| formula | space group | system | theory | cell volume per atom [Å³ per atom] |
|---|---|---|---|---|
| TaSi3C4 | Amm2 | - | MACE-MPA-0 (machine-learned potential) | 11.6 |
| Al2NP | R3m | 6 GPa | WC | 14.3 |